Simulation summary

Q: What does DFT (r2SCAN) give for orthorhombic BeZnGa4SnGeP8 [Pmn21, #31]?
A: The shear modulus of elasticity is 56 GPa and the Young's modulus (Y) is 137 GPa.

Q: What does DFT (r2SCAN) give for YHfZr7Al3 [P21/m]?
A: The shear modulus of elasticity is 47 GPa and the Young's modulus (Y) is 120 GPa.

Q: What does DFT (r2SCAN) give for hexagonal Hf5ZrTi3 [P63/mcm, #193]?
A: The shear modulus of elasticity is 61 GPa and the Young's modulus (Y) is 152 GPa.

Q: What does DFT (r2SCAN) give for orthorhombic ZnS [Pbam, #55]?
A: The shear modulus of elasticity is 33 GPa and the Young's modulus (Y) is 87 GPa.
In experiments on ZnS (F-43m), the Young's modulus is 74.5 GPa (Cleartran). In experiments on ZnS (β, F-43m), the shear modulus is 31.2 GPa.

Q: What does DFT (r2SCAN) give for monoclinic LaY2BiTa2O12 [P2/c, #13]?
A: The shear modulus of elasticity is 61 GPa and the Young's modulus (Y) is 160 GPa.

Q: What does r2SCAN+rVV10 give for cubic ordered Hg0.875Cd0.125Ga2O4 [P-43m, #215]?
A: The shear modulus of elasticity is 50 GPa and the Young's modulus (Y) is 137 GPa.

Q: What does DFT (r2SCAN) give for alumotantite (AlTaO4)?
A: The shear modulus of elasticity is 143 GPa and the Young's modulus (Y) is 363 GPa.

Task: estimate the DFT (r2SCAN) result for pyrochlore Tl2Ge2O7.
Answer: shear modulus of elasticity 72 GPa and Young's modulus (Y) 194 GPa